Within B2GP-PLYP-D3(BJ)//ωB97X-D3(BJ), the gas-phase dissociative ionization e⁻ + SiF(NMe2) → Si(NMe2) + F⁺ + 2 e⁻ (remark: not checked against measurements) is found to have a thermochemical threshold at 0 K of 23.64 eV.

the gas-phase electron-impact dissociative ionization CH₃Cl + e⁻ → Cl⁺ + CH₃ + 2e⁻ was studied in ωB97M-V//ωB97X-D3(BJ), where its thermochemical threshold at 0 K equals 16.57 eV.

the gas-phase dissociative electron attachment e⁻ + GeH3(iPr) → GeH3⁻ + iPr was studied in B2GP-PLYP-D3(BJ)//ωB97X-D3(BJ) (remark: not checked against measurements), where its thermochemical threshold at 0 K equals 1.50 eV.

Within B2GP-PLYP-D3(BJ)//ωB97X-D3(BJ), the gas-phase dissociative electron attachment e⁻ + Si(O)HMe → Si(O)H + CH3⁻ (remark: not checked against measurements) is found to have a thermochemical threshold at 0 K of 3.56 eV.

Within r²SCAN-D4//ωB97X-D3(BJ), the gas-phase dissociative electron attachment e⁻ + HfCl2(OtBu) → HfCl2⁻ + OtBu (remark: not checked against measurements) is found to have a thermochemical threshold at 0 K of 4.23 eV.

the dissociative attachment process e + IrO₂I₂ → I⁻ + IrO₂I in the gas phase was studied in PBE0-D3(BJ)//ωB97X-D3(BJ) (remark: not checked against measurements), where its thermochemical threshold at 0 K equals -2.23 eV.

Within B2GP-PLYP-D3(BJ)//ωB97X-D3(BJ), the gas-phase dissociative ionization e⁻ + Zr(NHMe)4 → Zr(NHMe)3 + NHMe⁺ (rearranged) + 2 e⁻ (remark: not checked against measurements) is found to have a thermochemical threshold at 0 K of 9.93 eV.

Within ωB97M-V//ωB97X-D3(BJ), the gas-phase electron–AlBrI collision process yielding the AlI⁺ fragment ion, a neutral Br atom and 2 free electrons (remark: not checked against measurements) is found to have a thermochemical threshold at 0 K of 10.98 eV.